Simulation summary

formula & system & functional & mean density of states in a window of roughly ±0.4 eV centred on E$_F$ [states/eV per atom] & spin polarization near E$_F$ [%] & total spin moment per cell [μ_B] & highest spin moment of any atom [μ_B] \\
\hline
6H-BaFeO$_3$ & ruthenium atom occupying an iron lattice site (site 2 of 2), 1 out of 6 & optB88-vdW & 0.408 & -24.11 & 17.07 & 3.539 \\